Simulation summary

PBEsol predicts that a neutral Pt-on-Ni antisite (site 3 of 3) in Fe2Pt3Ni3 in Pmmm (32-atom cell) has a DOS within ~0.4 eV of EF of 0.973 states/eV per atom, a spin polarization near the Fermi level of -49.30 %, a total spin moment ms of the cell of 37.29 μ_B and a largest single-site spin moment (m_max) of 3.081 μ_B.